{"formula": "CHCHCH* on Si-terminated t-MoSi2(112)", "xc": "r²SCAN+rVV10//rev-vdW-DF2", "remark": "the same calculation in rev-vdW-DF2 missed its lab check", "E_f (vs. CH4(g), H2(g)) [eV]": 3.51}
{"formula": "TaF adsorbed on N-terminated ε-TaN(10-11)", "xc": "RPBE//rev-vdW-DF2", "remark": "the same calculation in rev-vdW-DF2 missed its lab check", "formation energy relative to Ta(s), HF(g) and H2(g) [eV]": -1.19}
{"formula": "(O2)_i in low-density a-InGaZnO4 (ρ = 5.53 g cm⁻³)", "case": "site: beside a void, species at charge 0: triplet O2, metal bonds: none for one O and Zn at 2.38 Å for the other, Fermi level: CBM, reference: O2 gas", "xc": "r²SCAN", "remark": "a learned potential made the glass; not checked against measurements, and a related check on crystals missed; without dispersion; one site in one model; in a larger cell the conduction band may take its electrons", "energy of formation for charge state -1 [eV]": 0.27}
{"formula": "CH3NC/Ru(0001)", "xc": "r²SCAN+rVV10//rev-vdW-DF2", "remark": "the same calculation in rev-vdW-DF2 missed its lab check", "ΔEf (vs. CH4(g), NH3(g), H2(g)) [eV]": 2.14}